When Bi at the fcc Au Σ5 (310)[001] symmetric tilt GB (one solute atom per 0.54 nm²) is calculated with DFT (r2SCAN) (remark: this method missed its lab check), the min E_seg vs. substitutional solute in bulk Au (E_seg < 0: segregation favored) is -0.91 eV.